rev-vdW-DF2 gives SiH3CH2CHCH2 on Co/Si-terminated CoSi2(110) a closest C(ads)–Si(surf) contact of 1.92 Å, a longest carbon-carbon bond length in the adsorbate of 1.54 Å, a C–Si bond distance in the adsorbate of 1.89 Å and a largest Si-H bond length inside the adsorbate of 1.50 Å. rev-vdW-DF2 gives adsorbed CH3CHCHN(CH3)CH3 on Ni–Si-terminated NiSi(010) (lattice constants ordered b < a < c) a closest C(ads)–Si(surf) contact of 1.96 Å, a closest N(ads)–Ni(surf) contact of 2.09 Å, a longest carbon-carbon bond length in the adsorbate of 1.54 Å and a largest C-N bond length inside the adsorbate of 1.52 Å. rev-vdW-DF2 predicts that a CHC surface species on ScSi(010) with Sc and Si in the topmost layer (axis lengths c < a < b) has a closest C(ads)–Si(surf) contact of 1.92 Å, a closest C(ads)–Sc(surf) contact of 2.29 Å, a C–C bond length in the adsorbate of 1.40 Å and a C–H bond distance in the adsorbate of 1.10 Å.